transition-state theory on optB88-vdW//r2SCAN+rVV10 predicts that bis(cyclopentadienyl)ruthenium adsorbed on bare Co(0001) (0.84 nm² cell, gas at 10 Pa) (remark: not checked against measurements; crowded by its periodic images; the adsorbed molecule has a nearly broken bond) has a log10 of the equilibrium fractional coverage by the intact molecule, ignoring reactions (250 °C) of -0.2.

rev-vdW-DF2//r2SCAN+rVV10 predicts that (ethylcyclopentadienyl)(pyrrolyl)ruthenium adsorbed on a full inhibitor layer of aniline (bound by aniline → C6H6N* + ½ H2; 4.5 per nm²) on clean TiN (100) facet (surface cell area 1.78 nm²) (remark: not checked against measurements; its electronic state is in doubt) has a molecular adsorption energy (negative if bound) of -0.53 eV.

transition-state theory on HSE06-D3(BJ)//r2SCAN+rVV10 predicts that the reaction Cl* + Hf(NMe2)4 → NMe2* + HfCl(NMe2)3 (Hf(NMe2)4 = tetrakis(dimethylamido)hafnium) on chlorinated monoclinic HfO2(-111) slab with a terminal Cl density of 2.3 nm⁻² and a bridging Cl density of 6.9 nm⁻² (lateral cell area 1.31 nm², under 10 Pa of gas) (remark: r2SCAN+rVV10 missed its lab check on sticking probabilities; a lower path may exist; includes the strain of a crowded layer) has a Arrhenius activation energy of the reaction from the adsorbed state (250 °C) of 1.61 eV, a log10 of the rate constant of the reaction from the adsorbed state in s⁻¹ (250 °C) of -5.8, a log10 of the reverse rate constant in s⁻¹ (250 °C) of -4.4 and a log10 of the reaction probability per collision (250 °C) of -17.3.

optB88-vdW//r2SCAN+rVV10 gives the reaction Ru(dmbd)(CO)3 → RuC9H10O3* (in which the surface's O-H bond parts; Ru(dmbd)(CO)3 = tricarbonyl(2,3-dimethylbutadiene)ruthenium) on hexagonal La2O3(0001) surface with a hydroxyl density of 10.0 OH/nm² (surface cell area 1.20 nm²) (remark: r2SCAN+rVV10 missed its lab check on barriers; the slab has a lower form; the surface has many forms, and lower ones may exist) an activation barrier (from the adsorbed state) of 0.58 eV and a transition-state energy (relative to the separated reactants) of -0.32 eV.

transition-state theory on rev-vdW-DF2//r2SCAN+rVV10 gives the reaction [C4H9S]* + HfCl4 → Cl* + [C4H9S]HfCl3 at a full inhibitor layer of butanethiol (bound by BuSH → C4H9S* + ½ H2; 7.0 per nm²), less one molecule per cell, on bare rhodium(111) (lateral cell area 0.99 nm², under 10 Pa of gas) (remark: not checked against measurements; a higher saddle may lie on the way; from a constrained structure, not a true saddle; its electronic state is in doubt; r2SCAN+rVV10's magnetism here may be an artefact; the reference layer relaxed to a lower form; with estimated vibrations) a Arrhenius activation energy of the reaction from the adsorbed state (250 °C) of 2.88 eV, a log10 of the rate constant of the reaction from the adsorbed state in s⁻¹ (250 °C) of -15.7 and a log10 of the reaction probability per collision (250 °C) of -30.0.

optB88-vdW//r2SCAN+rVV10 predicts that the reaction C4H3S* + H2O → thiophene + OH* at a full inhibitor layer of thiophene (bound by thiophene → C4H3S* + ½ H2; 4.7 per nm²) on bare Cu(111) (1.48 nm² cell) (remark: r2SCAN+rVV10 missed its lab check on layers' densities and losses; a higher saddle may lie on the way; includes a rearrangement of the surface; other bonds change too; the reference surface relaxed to a lower form; the surface rearranged as it relaxed) has an activation barrier (from the adsorbed state) of 0.94 eV.

r2SCAN+rVV10 predicts that the reaction O-[C6H11]* + Hf(NMe2)4 → O-Hf(NMe2)3* + [C6H11]NMe2* (Hf(NMe2)4 = tetrakis(dimethylamido)hafnium) at a full inhibitor layer of 3-hexyne (bound by hexyne + H* → C6H11*; 2.8 per nm²), less one molecule per cell, on OH-terminated wz-CoO(0001), 5.7 bridge-bonded OH per nm², a model for cobalt's native oxide (surface cell area 1.40 nm²) (remark: not checked against measurements) has a reaction energy (from the separated reactants to the adsorbed products) of -0.79 eV.

HSE06-D3(BJ)//r2SCAN+rVV10 predicts that HfCl4 adsorbed on Ge(100)-(2×1), with one H on each dimer atom (1.28 nm² cell) (remark: not checked against measurements) has a molecular adsorption energy (negative if bound) of -0.79 eV.

transition-state theory on HSE06-D3(BJ)//r2SCAN+rVV10 predicts that the reaction O-H* + Ru(tmm)(CO)3 → O-Ru(CO)3(tmm·H)* (Ru(tmm)(CO)3 = tricarbonyl(trimethylenemethane)ruthenium) at a full inhibitor layer of butanethiol (bound by BuSH → C4H9S* + H*; 0.7 per nm²) on dried amorphous SiO2, with strained, exposed Si and 1.4 free OH per nm² (1.45 nm² cell, gas at 10 Pa) (remark: not checked against measurements; from a constrained structure, not a true saddle; one patch of a glass that a learned potential made; the product can fall back, so it assumes a further step that takes 1 s; the slab has a lower form; the true top may be higher; with estimated vibrations) has a log10 of the net rate per site in s⁻¹, ignoring competing reactions (150 °C) of -6.8, a log10 of the net rate per site in s⁻¹, ignoring competing reactions (250 °C) of -6.4 and a log10 of the net rate per site in s⁻¹, ignoring competing reactions (350 °C) of -7.4.

optB88-vdW//r2SCAN+rVV10 predicts that the reaction Hf(MeCp)2Me2 → Hf(MeCp)Me2* + MeCp* (Hf(MeCp)2Me2 = dimethylbis(methylcyclopentadienyl)hafnium) at a full inhibitor layer of acetic acid (bound by AcOH → C2H3O2* + ½ H2; 7.4 per nm²) on bare W(110) (1.48 nm² cell) (remark: not checked against measurements; a surface atom is drawn up, over an unknown barrier; from a constrained structure, not a true saddle; the inhibitors move aside, over an unknown barrier) has a transition-state energy (relative to the separated reactants) of 8.87 eV.

r2SCAN+rVV10 gives H2 adsorbed on amorphous WO3 with 4.1 OH per nm² (a model of tungsten's native oxide), carrying the product of O-H* + Ru(acac)2(CO)2 → O-Ru(acac)(CO)2* + Hacac (surface cell area 1.46 nm²) (remark: one patch of a glass that a learned potential made; the precursor's own reaction is doubtful) a shortest distance from the molecule's H to the surface's H of 2.00 Å and a net Bader charge of the adsorbed molecule of 0.01 e.

r2SCAN+rVV10 gives the reaction Hf(NMe2)4 → C8H23HfN4* + H* (by C-H scission; Hf(NMe2)4 = tetrakis(dimethylamido)hafnium) at a full inhibitor layer of 1,3-diisopropylimidazol-2-ylidene (bound by IiPr → C9H15N2* + ½ H2; 1.9 per nm²) on bare ruthenium(0001) (surface cell area 1.57 nm²) (remark: not checked against measurements) a transition-state energy (relative to the separated reactants) of 0.61 eV, an activation barrier (from the adsorbed state) of 1.37 eV and a shift of the transition-state energy by the inhibitor (inhibited less uninhibited surface, each at its best site) of 4.18 eV.